Calculated properties

Calculations on MgIrNiGa (space group #216) with vdW-DF-C09 yield a volume of 13.6 Å³ per atom. Calculations on Nb6AlIn (space group #200) with HSE06 yield a volume of 17.7 Å³ per atom. Calculations on PbSn4MgSe6 (space group #10) with r2SCAN yield a density of 6.106 g/cm³, a mean distance to the nearest neighbour of 2.898 Å, a lattice constant a of 7.374 Å, a lattice constant b of 4.224 Å, a lattice constant c of 10.30 Å and a β of the conventional cell of 90.41 °. Calculations on B2 yttrium monoarsenide with MS2 yield a density of states within about 0.2 eV of the Fermi level of 0.477 states/eV per atom and a mean Fermi velocity of 3.811 10⁵ m/s. Calculations on AuZnAs (space group #215) with MACE-MPA-0 (machine-learned potential) yield a highest zone-centre vibration of the computed cell of 151.9 cm⁻¹ and an energy relative to the F-43m order of 31.32 meV/atom. Calculations on W2Te (space group #12) with PBEsol yield a formation energy of 0.27 eV per atom. Calculations on LaZnGa (space group #46) with PBEsol yield a formation energy of -0.54 eV per atom. With HSE06, we obtain for Sr2TeSe2 (space group I4/mmm) (at 4 GPa) a change in volume of -9.165 %. With PBEsol+DMFT, we obtain for Mg2Ni2Ga3 (space group #12) a largest lasting moment of a d shell in the paramagnet of 0.000 μB, a largest instantaneous moment of a d shell of 0.926 μB and a mass enhancement of the quasiparticles of 1.086. Calculations on TlMnOSe (space group #129) with r²SCAN+rVV10 (remark: doubtful: it includes the strain energy of another functional's geometry) yield a formation energy of -0.81 eV per atom. Calculations on Sr2CaBi2 (space group #36) with TASK yield a hole mass (harmonic mean over directions) of 0.301 m_e. With GAM, we obtain for SnSc2Se2Te2 (space group Imm2) a calculated smallest direct gap of 0.575 eV. With r2SCAN, we obtain for NaAgI6 (space group #2) (+0.75% biaxial strain in the (001) plane) (remark: doubtful) a hole mass (harmonic mean over directions) of 0.978 m_e. With MACE-MPA-0 (machine-learned potential), we obtain for Al2B4SbPAs4 (space group #8) a formation energy of 0.05 eV per atom. With MACE-MPA-0 (machine-learned potential), we obtain for Al6C3N2 (space group R-3m) an elastic constant C44 of 78.01 GPa, a Poisson's ratio (Hill average) of 0.282, a longitudinal speed of sound in a polycrystal of 10.35 km/s, a transverse speed of sound in a polycrystal of 5.703 km/s and an elastic Debye temperature of 837.6 K. With BLYP+D3, we obtain for K3Rb3H4Cl2 (space group #5) (remark: doubtful) a hole mass (harmonic mean over directions) of 2.683 m_e. Calculations on Co3Ga2Al (space group #139) with PBEsol yield a formation energy of -0.44 eV per atom. With r2SCAN, we obtain for Mg6GeO8 (space group #225) (-0.8% biaxial strain in the (001) plane) an energy relative to the unstrained cell of 1.422 meV/atom and a mean in-plane stress, positive in tension of -2.628 GPa. With HISS, we obtain for Ru2Cu3PtAl6 (space group #123) a volume of 13.3 Å³ per atom. Calculations on Lu3NiGa2In3 (space group P-62m) with PET-OMat-S (machine-learned potential) yield a bulk modulus of 77 GPa. Calculations on VMoP2 (space group #164) with PBEsol yield a formation energy of -0.83 eV per atom. Calculations on In2Pb (space group #225) with r2SCAN yield a mean Fermi velocity of 7.624 10⁵ m/s. Calculations on ZrGe (zirconium monogermanide) (space group #62) (-2.25% biaxial strain in the (001) plane, other dimensions held) with r2SCAN yield a density of states within about 0.2 eV of the Fermi level of 0.201 states/eV per atom, an energy relative to the unstrained cell of 20.07 meV/atom and a mean in-plane stress, positive in tension of -7.928 GPa. With B3LYP, we obtain for KAgHgS2 (space group #12) a calculated smallest direct gap of 1.542 eV.